Simulation summary

[r2SCAN + Landauer transport] Co solute at the Σ13(510)[001] symmetric tilt grain boundary of fcc Cu, substituting for Cu, 3.07 solute atoms per nm² (remark: this method missed its lab check on pure metals' clean boundaries; the functionals differ widely on the added resistance; what a magnetic solute adds depends strongly on the functional; may not be converged): specific resistance of the spin-up channel = 0.227 fΩ m², spin-down RA product = 0.311 fΩ m²
[r2SCAN + Landauer transport] substitutional Mn on Al sites at the Σ3 (112)[1-10] STGB in CsCl-structured RuAl, 1.15 solute atoms per nm² (remark: this method missed its lab check on pure metals' clean boundaries; what a magnetic solute adds depends strongly on the functional; the functionals differ on the solute's moment; may not be converged): specific resistance of the spin-up channel = 1.59 fΩ m², spin-down RA product = 1.47 fΩ m²